Calculated properties

V_O–Cl complex near the a-HfO2/a-SiO2 interface, distance from interface 1 into the amorphous HfO2: 5.5 Å; HISS (remark: one site in one model; a metastable level in HSE06; the glass itself may hold the carrier; the same calculation in HSE06 missed its lab check); +2/+1 trap level above the valence band edge of amorphous HfO2: 0.90 eV